Relaxed structures from a DFT study of Be on Ga's site at the threading edge (a-type) dislocation in GaN (P63mc)

They can include metastable forms and reference structures, such as a clean host or a free molecule. Learned potentials proposed many of the starting structures, and made any amorphous part.

The defect in the dipole's cell (BeGa339N340, charge -1), relaxed in r2SCAN:
680
Lattice="27.1054 0 -0.0001 1.511 27.6512 -0.0001 0 0 10.3674" pbc="T T T"
Ga 16.19 1.609 0
Ga 19.519 1.551 -0.001
Ga 22.857 1.6 0
Ga 12.824 1.765 0.001
Ga 26.244 1.751 0.001
Ga 2.553 1.932 0.001
Ga 9.429 1.944 0.001
Ga 17.882 4.293 -0.001
Ga 21.161 4.281 -0.001
Ga 4.12 4.734 0.003
Ga 7.869 4.752 0.004
Ga 19.522 7.018 -0.001
Ga 22.718 7.039 -0.001
Ga 1.944 7.353 -0.001
Ga 17.975 9.817 0.001
Ga 21.073 9.781 0.001
Ga 24.161 9.859 0.003
Ga 14.916 9.956 0.001
Ga 27.192 10.05 0.004
Ga 11.9 10.137 0.003
Ga 3.011 10.377 -0.001
Ga 8.971 10.418 -0.001
Ga 22.571 12.584 0.001
Ga 25.581 12.773 0.002
Ga 13.511 12.906 0.001
Ga 1.44 13.061 0.003
Ga 10.532 13.128 0.003
Ga 4.45 13.268 0.003
Ga 7.516 13.289 0.003
Ga 24.001 15.48 -0.001
Ga 26.968 15.771 0.003
Ga 12.093 15.868 0.003
Ga 2.889 15.975 0.006
Ga 9.053 16.016 0.005
Ga 5.969 16.057 0.005
Ga 22.33 18.109 0.002
Ga 25.287 18.473 0.005
Ga 13.737 18.603 0.001
Ga 1.252 18.681 0.006
Ga 10.638 18.745 0.004
Ga 4.371 18.794 0.005
Ga 7.51 18.814 0.005
Ga 26.481 21.325 -0.001
Ga 12.347 21.443 -0.001
Ga 2.645 21.484 0.001
Ga 9.12 21.538 0.002
Ga 5.889 21.554 0.002
Ga 21.024 23.683 -0.001
Ga 17.541 23.872 0.001
Ga 24.533 23.903 0.003
Ga 27.939 24.094 0.001
Ga 4.192 24.238 0.001
Ga 10.813 24.223 0
Ga 7.506 24.281 0.001
Ga 15.948 26.651 0.001
Ga 26.133 26.66 0.002
Ga 2.438 26.838 0.002
Ga 12.558 26.834 0.001
Ga 5.833 26.989 0
Ga 9.177 26.988 0
N 19.585 18.08 1.74
N 17.977 9.818 1.946
N 21.078 9.78 1.946
N 24.171 9.86 1.947
N 14.907 9.959 1.948
N 11.878 10.148 1.948
N 27.211 10.055 1.947
N 3.036 10.377 1.928
N 8.943 10.42 1.929
N 5.989 10.651 1.905
N 19.527 12.561 1.934
N 22.574 12.583 1.936
N 16.504 12.711 1.939
N 25.583 12.776 1.942
N 13.51 12.92 1.946
N 1.436 13.068 1.941
N 10.534 13.138 1.942
N 4.438 13.294 1.935
N 7.527 13.315 1.935
N 21.041 15.286 1.909
N 18.05 15.429 1.919
N 24.023 15.472 1.931
N 15.086 15.69 1.942
N 26.974 15.783 1.944
N 12.09 15.882 1.945
N 2.886 15.99 1.944
N 9.059 16.032 1.945
N 5.97 16.069 1.945
N 22.492 18.13 1.911
N 16.7 18.448 1.933
N 25.361 18.496 1.94
N 13.693 18.621 1.944
N 1.281 18.694 1.946
N 4.381 18.8 1.949
N 7.511 18.82 1.95
N 10.627 18.757 1.948
N 18.59 21.144 1.91
N 23.463 21.176 1.926
N 15.493 21.3 1.947
N 26.574 21.339 1.949
N 19.52 1.531 1.965
N 16.193 1.588 1.966
N 22.856 1.574 1.966
N 12.819 1.745 1.966
N 26.249 1.725 1.966
N 2.559 1.908 1.969
N 9.423 1.924 1.969
N 5.994 2.086 1.976
N 17.881 4.28 1.961
N 21.164 4.265 1.961
N 24.472 4.335 1.963
N 14.587 4.372 1.963
N 0.73 4.495 1.966
N 11.243 4.535 1.967
N 4.167 4.706 1.975
N 7.819 4.726 1.976
N 19.524 7.011 1.955
N 22.733 7.031 1.956
N 16.323 7.077 1.956
N 25.955 7.145 1.957
N 13.121 7.215 1.958
N 2.092 7.36 1.956
N 9.893 7.414 1.957
N 5.212 7.796 1.956
N 6.781 7.807 1.956
N 12.317 21.446 1.953
N 2.674 21.481 1.954
N 5.897 21.549 1.956
N 9.114 21.536 1.955
N 21.032 23.635 1.978
N 17.519 23.877 1.967
N 24.555 23.899 1.968
N 14.138 24.061 1.96
N 27.952 24.078 1.962
N 4.196 24.221 1.962
N 10.809 24.209 1.962
N 7.506 24.267 1.962
N 19.351 26.46 1.969
N 22.713 26.46 1.97
N 15.943 26.633 1.966
N 26.139 26.635 1.966
N 2.441 26.812 1.965
N 12.555 26.813 1.965
N 5.83 26.965 1.968
N 9.18 26.966 1.968
Ga 19.908 19.867 2.383
Ga 21.007 17.104 2.521
Ga 18.105 17.269 2.528
Ga 22.13 19.951 2.49
Ga 17.85 0.668 2.591
Ga 21.19 0.668 2.591
Ga 14.475 0.821 2.593
Ga 24.582 0.821 2.594
Ga 0.886 0.997 2.595
Ga 11.087 1.001 2.595
Ga 4.307 1.168 2.593
Ga 7.681 1.17 2.593
Ga 16.218 3.437 2.593
Ga 19.52 3.38 2.593
Ga 22.829 3.421 2.593
Ga 12.883 3.586 2.594
Ga 26.183 3.564 2.594
Ga 2.481 3.749 2.599
Ga 9.501 3.768 2.598
Ga 5.995 3.965 2.599
Ga 17.908 6.125 2.593
Ga 21.134 6.109 2.593
Ga 14.687 6.219 2.593
Ga 24.372 6.177 2.594
Ga 0.527 6.332 2.594
Ga 11.452 6.378 2.593
Ga 3.817 6.531 2.595
Ga 8.177 6.553 2.596
Ga 16.403 8.922 2.596
Ga 19.519 8.853 2.594
Ga 22.648 8.872 2.596
Ga 25.755 8.983 2.598
Ga 13.327 9.062 2.597
Ga 1.699 9.188 2.6
Ga 10.294 9.249 2.599
Ga 4.611 9.554 2.594
Ga 7.379 9.571 2.593
Ga 21.057 11.615 2.591
Ga 17.981 11.657 2.591
Ga 24.128 11.695 2.595
Ga 14.951 11.808 2.593
Ga 27.149 11.899 2.596
Ga 11.951 12.002 2.595
Ga 3.006 12.199 2.596
Ga 8.976 12.243 2.596
Ga 5.989 12.408 2.596
Ga 19.513 14.387 2.581
Ga 22.568 14.406 2.588
Ga 16.511 14.552 2.585
Ga 25.576 14.61 2.593
Ga 13.534 14.772 2.591
Ga 1.434 14.901 2.596
Ga 10.535 14.972 2.595
Ga 4.445 15.1 2.598
Ga 7.509 15.121 2.598
Ga 24 17.29 2.588
Ga 15.154 17.537 2.587
Ga 26.927 17.62 2.594
Ga 12.128 17.72 2.592
Ga 2.856 17.814 2.596
Ga 5.952 17.891 2.596
Ga 9.058 17.857 2.595
Ga 16.993 20.26 2.58
Ga 25.069 20.308 2.586
Ga 13.867 20.451 2.584
Ga 28.213 20.516 2.589
Ga 4.303 20.627 2.592
Ga 7.504 20.649 2.592
Ga 10.697 20.587 2.59
Ga 19.165 22.88 2.585
Ga 22.899 22.922 2.588
Ga 15.769 23.113 2.582
Ga 26.309 23.151 2.586
Ga 2.557 23.308 2.589
Ga 12.438 23.275 2.587
Ga 5.863 23.382 2.591
Ga 9.146 23.369 2.59
Ga 21.029 25.534 2.586
Ga 17.604 25.706 2.589
Ga 24.468 25.725 2.591
Ga 14.21 25.891 2.591
Ga 27.881 25.907 2.592
Ga 10.839 26.049 2.591
Ga 4.165 26.059 2.592
Ga 7.506 26.108 2.592
N 17.912 6.128 4.547
N 21.128 6.114 4.547
N 14.711 6.217 4.547
N 24.348 6.181 4.547
N 0.447 6.323 4.544
N 11.535 6.364 4.544
N 3.562 6.49 4.525
N 8.438 6.51 4.526
N 19.516 8.844 4.539
N 16.404 8.908 4.54
N 22.643 8.863 4.539
N 13.343 9.044 4.54
N 25.741 8.97 4.539
N 1.662 9.167 4.536
N 10.334 9.224 4.537
N 4.539 9.539 4.507
N 7.454 9.556 4.507
N 17.969 11.634 4.531
N 21.057 11.596 4.531
N 24.139 11.675 4.534
N 14.941 11.786 4.536
N 27.157 11.882 4.537
N 11.945 11.979 4.539
N 3.003 12.193 4.528
N 8.98 12.235 4.528
N 5.99 12.372 4.517
N 19.5 14.353 4.516
N 22.586 14.373 4.521
N 16.498 14.532 4.526
N 25.588 14.597 4.531
N 13.52 14.748 4.537
N 1.443 14.889 4.535
N 10.525 14.959 4.537
N 4.452 15.083 4.533
N 7.501 15.104 4.533
N 21.035 17.014 4.454
N 18.09 17.25 4.473
N 23.986 17.288 4.518
N 15.154 17.519 4.534
N 26.916 17.611 4.538
N 12.124 17.709 4.54
N 2.853 17.806 4.54
N 9.051 17.848 4.541
N 5.948 17.885 4.541
N 20.24 19.847 4.498
N 21.805 19.868 4.523
N 17.133 20.252 4.539
N 24.928 20.303 4.544
N 13.906 20.451 4.545
N 28.173 20.52 4.548
N 4.291 20.633 4.548
N 10.704 20.589 4.547
N 7.501 20.654 4.548
N 17.846 0.696 4.559
N 21.195 0.697 4.559
N 14.473 0.847 4.557
N 24.583 0.85 4.557
N 0.885 1.027 4.559
N 11.087 1.026 4.559
N 4.312 1.202 4.564
N 7.676 1.202 4.564
N 19.519 3.396 4.554
N 22.828 3.441 4.554
N 16.218 3.453 4.554
N 12.89 3.601 4.555
N 26.176 3.583 4.555
N 2.469 3.764 4.563
N 9.514 3.779 4.563
N 5.996 4.025 4.576
N 19.213 22.93 4.559
N 22.856 22.956 4.561
N 15.785 23.129 4.553
N 26.293 23.168 4.555
N 2.552 23.328 4.554
N 12.441 23.292 4.553
N 5.861 23.399 4.553
N 9.145 23.385 4.553
N 21.031 25.576 4.564
N 17.606 25.734 4.558
N 24.465 25.753 4.559
N 14.209 25.917 4.556
N 27.88 25.937 4.557
N 4.168 26.088 4.558
N 7.505 26.132 4.557
N 10.834 26.075 4.558
Ga 4.885 7.715 5.09
Ga 7.112 7.731 5.091
Ga 16.19 1.61 5.183
Ga 19.52 1.551 5.183
Ga 22.857 1.601 5.184
Ga 12.823 1.765 5.184
Ga 26.245 1.751 5.185
Ga 2.553 1.932 5.185
Ga 9.429 1.944 5.185
Ga 5.995 2.118 5.182
Ga 17.882 4.293 5.183
Ga 21.161 4.281 5.183
Ga 14.594 4.386 5.181
Ga 24.463 4.354 5.182
Ga 0.708 4.508 5.18
Ga 11.266 4.545 5.179
Ga 4.12 4.734 5.187
Ga 7.868 4.752 5.187
Ga 19.522 7.018 5.183
Ga 22.718 7.039 5.183
Ga 16.335 7.08 5.182
Ga 25.909 7.148 5.182
Ga 13.169 7.214 5.181
Ga 1.945 7.353 5.183
Ga 10.045 7.403 5.183
Ga 17.975 9.815 5.185
Ga 21.073 9.78 5.185
Ga 24.163 9.856 5.187
Ga 14.914 9.952 5.185
Ga 27.193 10.048 5.188
Ga 11.899 10.135 5.186
Ga 3.012 10.377 5.183
Ga 8.97 10.418 5.183
Ga 5.99 10.576 5.172
Ga 19.52 12.556 5.181
Ga 22.576 12.575 5.186
Ga 16.502 12.706 5.182
Ga 25.584 12.77 5.186
Ga 13.507 12.903 5.184
Ga 1.441 13.06 5.186
Ga 10.531 13.127 5.186
Ga 4.451 13.268 5.187
Ga 7.516 13.288 5.187
Ga 21.035 15.276 5.176
Ga 18.059 15.444 5.173
Ga 24.012 15.472 5.185
Ga 15.088 15.671 5.182
Ga 26.973 15.77 5.187
Ga 12.088 15.867 5.187
Ga 2.891 15.975 5.19
Ga 9.05 16.016 5.189
Ga 5.969 16.057 5.189
Ga 19.65 18.093 5.157
Ga 22.396 18.108 5.175
Ga 16.754 18.411 5.179
Ga 25.313 18.476 5.192
Ga 13.715 18.605 5.187
Ga 1.261 18.682 5.191
Ga 10.631 18.746 5.189
Ga 4.373 18.795 5.19
Ga 7.508 18.815 5.189
Ga 18.87 21.086 5.174
Ga 23.19 21.124 5.181
Ga 15.585 21.281 5.177
Ga 26.486 21.328 5.183
Ga 12.346 21.444 5.183
Ga 2.647 21.485 5.185
Ga 9.12 21.539 5.185
Ga 5.89 21.555 5.186
Ga 21.026 23.69 5.184
Ga 17.536 23.882 5.185
Ga 24.535 23.907 5.187
Ga 14.151 24.071 5.183
Ga 27.94 24.095 5.185
Ga 4.193 24.239 5.185
Ga 10.812 24.223 5.184
Ga 7.506 24.281 5.185
Ga 19.346 26.487 5.181
Ga 22.715 26.489 5.182
Ga 15.946 26.654 5.185
Ga 26.134 26.661 5.186
Ga 2.438 26.838 5.186
Ga 12.558 26.834 5.185
Ga 5.833 26.99 5.184
Ga 9.177 26.988 5.184
N 19.52 1.532 7.148
N 16.193 1.588 7.15
N 22.856 1.575 7.15
N 12.819 1.745 7.15
N 26.249 1.725 7.15
N 17.881 4.28 7.145
N 21.164 4.266 7.145
N 24.472 4.336 7.146
N 14.587 4.373 7.147
N 0.729 4.495 7.15
N 19.524 7.012 7.139
N 22.733 7.032 7.139
N 16.323 7.077 7.14
N 25.955 7.146 7.141
N 13.121 7.216 7.142
N 2.092 7.361 7.14
N 9.893 7.414 7.14
N 5.212 7.796 7.139
N 6.781 7.807 7.14
N 17.978 9.82 7.13
N 21.078 9.783 7.129
N 24.17 9.862 7.131
N 14.907 9.96 7.133
N 11.878 10.148 7.132
N 27.211 10.056 7.13
N 3.035 10.377 7.112
N 8.943 10.42 7.112
N 5.988 10.651 7.089
N 19.527 12.566 7.115
N 22.571 12.588 7.12
N 16.506 12.714 7.124
N 25.581 12.779 7.126
N 13.51 12.92 7.129
N 1.435 13.069 7.125
N 10.534 13.138 7.126
N 4.438 13.294 7.118
N 7.527 13.315 7.119
N 21.035 15.311 7.099
N 18.05 15.447 7.107
N 24.02 15.477 7.115
N 15.085 15.689 7.125
N 26.971 15.784 7.127
N 12.09 15.882 7.129
N 2.884 15.99 7.128
N 9.059 16.032 7.128
N 5.97 16.069 7.129
N 19.57 18.108 7.054
N 22.467 18.131 7.088
N 16.705 18.438 7.117
N 25.353 18.496 7.126
N 13.693 18.621 7.13
N 1.277 18.693 7.131
N 4.38 18.8 7.134
N 7.511 18.82 7.134
N 10.627 18.756 7.133
N 18.589 21.144 7.102
N 23.454 21.172 7.109
N 15.489 21.301 7.126
N 26.571 21.338 7.134
N 12.316 21.447 7.136
N 2.673 21.48 7.138
N 5.896 21.549 7.14
N 9.114 21.536 7.139
N 14.138 24.061 7.144
N 27.952 24.078 7.146
N 4.196 24.22 7.146
N 10.809 24.209 7.145
N 7.506 24.266 7.146
N 15.943 26.634 7.15
N 2.44 26.811 7.149
N 12.555 26.813 7.149
N 2.559 1.908 7.153
N 9.423 1.924 7.153
N 5.994 2.086 7.16
N 11.243 4.536 7.15
N 4.167 4.707 7.159
N 7.819 4.726 7.16
N 21.032 23.638 7.16
N 17.517 23.879 7.15
N 24.554 23.897 7.152
N 19.351 26.46 7.153
N 22.713 26.46 7.153
N 26.138 26.635 7.15
N 5.83 26.965 7.152
N 9.18 26.966 7.152
Ga 19.884 19.897 7.73
Ga 22.11 19.958 7.68
Ga 17.85 0.669 7.775
Ga 21.19 0.668 7.775
Ga 14.475 0.821 7.777
Ga 24.582 0.82 7.778
Ga 0.885 0.997 7.779
Ga 11.087 1.001 7.778
Ga 4.307 1.168 7.777
Ga 7.681 1.17 7.776
Ga 16.218 3.437 7.776
Ga 19.52 3.38 7.777
Ga 22.829 3.422 7.777
Ga 12.883 3.587 7.777
Ga 26.183 3.564 7.778
Ga 2.481 3.749 7.782
Ga 9.501 3.768 7.782
Ga 5.995 3.965 7.783
Ga 17.909 6.125 7.777
Ga 21.134 6.109 7.777
Ga 14.687 6.219 7.777
Ga 24.372 6.178 7.777
Ga 0.527 6.333 7.777
Ga 11.452 6.379 7.777
Ga 3.817 6.532 7.779
Ga 8.177 6.554 7.78
Ga 16.404 8.922 7.78
Ga 19.519 8.854 7.779
Ga 22.648 8.873 7.78
Ga 25.754 8.985 7.782
Ga 13.327 9.063 7.781
Ga 1.698 9.189 7.784
Ga 10.294 9.249 7.783
Ga 4.611 9.554 7.778
Ga 7.379 9.572 7.777
Ga 21.055 11.617 7.777
Ga 17.982 11.659 7.777
Ga 24.126 11.699 7.78
Ga 14.952 11.809 7.779
Ga 27.147 11.9 7.78
Ga 11.951 12.002 7.779
Ga 3.005 12.2 7.78
Ga 8.976 12.243 7.78
Ga 5.988 12.408 7.78
Ga 19.512 14.392 7.768
Ga 22.563 14.413 7.773
Ga 16.513 14.555 7.774
Ga 25.572 14.613 7.778
Ga 13.534 14.772 7.777
Ga 1.432 14.901 7.78
Ga 10.535 14.972 7.779
Ga 4.444 15.1 7.782
Ga 7.509 15.121 7.781
Ga 21.008 17.11 7.801
Ga 18.087 17.266 7.812
Ga 23.985 17.297 7.776
Ga 15.152 17.536 7.777
Ga 26.921 17.62 7.78
Ga 12.128 17.72 7.778
Ga 2.853 17.814 7.781
Ga 5.951 17.891 7.78
Ga 9.057 17.857 7.78
Ga 16.983 20.259 7.763
Ga 25.063 20.309 7.773
Ga 13.865 20.452 7.77
Ga 28.211 20.516 7.773
Ga 4.302 20.627 7.776
Ga 7.504 20.649 7.776
Ga 10.696 20.587 7.774
Ga 19.163 22.886 7.775
Ga 22.896 22.921 7.774
Ga 15.768 23.113 7.768
Ga 26.308 23.151 7.77
Ga 2.556 23.308 7.773
Ga 12.438 23.275 7.772
Ga 5.862 23.382 7.775
Ga 9.146 23.369 7.774
Ga 21.029 25.535 7.771
Ga 17.603 25.707 7.775
Ga 24.467 25.725 7.775
Ga 14.209 25.891 7.775
Ga 27.881 25.907 7.776
Ga 10.839 26.049 7.775
Ga 4.165 26.059 7.776
Ga 7.506 26.108 7.775
N 17.846 0.695 9.743
N 21.195 0.696 9.743
N 14.473 0.846 9.741
N 24.583 0.849 9.741
N 0.885 1.027 9.743
N 11.087 1.026 9.743
N 4.312 1.202 9.748
N 7.676 1.202 9.748
N 19.519 3.396 9.738
N 22.828 3.441 9.738
N 16.218 3.453 9.738
N 12.89 3.601 9.739
N 26.176 3.583 9.739
N 2.469 3.764 9.747
N 9.514 3.779 9.747
N 17.912 6.128 9.731
N 21.128 6.114 9.731
N 14.711 6.217 9.73
N 24.348 6.181 9.73
N 0.447 6.324 9.728
N 11.536 6.365 9.728
N 3.561 6.49 9.709
N 8.438 6.511 9.709
N 19.516 8.844 9.723
N 16.404 8.909 9.723
N 22.643 8.864 9.723
N 13.345 9.046 9.724
N 25.74 8.971 9.723
N 1.661 9.168 9.719
N 10.335 9.225 9.72
N 4.539 9.539 9.69
N 7.454 9.556 9.691
N 17.97 11.635 9.715
N 21.055 11.597 9.715
N 24.135 11.68 9.718
N 14.947 11.793 9.721
N 27.154 11.884 9.72
N 11.947 11.981 9.723
N 3.002 12.194 9.712
N 8.982 12.236 9.712
N 5.99 12.372 9.7
N 19.499 14.349 9.695
N 22.574 14.383 9.702
N 16.516 14.548 9.711
N 25.581 14.601 9.716
N 13.528 14.752 9.722
N 1.439 14.89 9.719
N 10.529 14.96 9.721
N 4.451 15.084 9.717
N 7.502 15.105 9.717
N 20.932 17.058 9.706
N 18.207 17.304 9.723
N 23.947 17.295 9.703
N 15.189 17.525 9.721
N 26.901 17.612 9.723
N 12.136 17.71 9.725
N 2.848 17.806 9.724
N 9.055 17.849 9.725
N 5.948 17.885 9.725
N 20.2 19.736 9.745
N 21.781 19.858 9.726
N 17.122 20.261 9.714
N 24.921 20.304 9.728
N 13.905 20.452 9.73
N 28.17 20.519 9.732
N 4.289 20.633 9.732
N 10.704 20.589 9.731
N 7.501 20.654 9.732
N 19.216 22.915 9.745
N 22.854 22.953 9.745
N 15.784 23.129 9.737
N 26.292 23.167 9.739
N 2.551 23.327 9.738
N 12.441 23.292 9.737
N 5.86 23.398 9.737
N 9.145 23.384 9.737
N 21.03 25.574 9.748
N 17.608 25.729 9.743
N 24.464 25.751 9.743
N 14.209 25.917 9.74
N 27.88 25.936 9.741
N 4.168 26.088 9.742
N 7.505 26.131 9.741
N 10.834 26.075 9.742
N 5.995 4.025 9.759
Ga 4.885 7.715 10.274
Ga 7.112 7.731 10.275
Ga 18.087 15.487 10.35
Be 19.675 18.004 10.337
Ga 18.872 21.045 10.343
Ga 5.995 2.118 10.366
Ga 14.594 4.386 10.365
Ga 24.463 4.354 10.366
Ga 0.708 4.509 10.364
Ga 11.266 4.545 10.363
Ga 16.335 7.081 10.366
Ga 25.908 7.149 10.366
Ga 13.17 7.215 10.364
Ga 10.045 7.403 10.366
Ga 5.99 10.576 10.356
Ga 19.519 12.561 10.365
Ga 16.51 12.719 10.364
Ga 21.018 15.302 10.353
Ga 15.102 15.678 10.364
Ga 16.823 18.415 10.363
Ga 23.171 21.112 10.365
Ga 15.586 21.279 10.362
Ga 14.152 24.071 10.366
Ga 19.346 26.485 10.365
Ga 22.714 26.488 10.366
